{"compound": "RbCaSb", "system": "thin (100)-oriented layer, ca. 11 Å thick", "method": "DFT-r2SCAN", "electron affinity [eV]": 1.95}
{"compound": "(110) ordered Sn0.75Ge0.25Se surface", "space_group": "P2/c, No. 13", "system": "thickness t = 10.5 Å", "method": "DFT-PBEsol", "electron affinity [eV]": 3.75}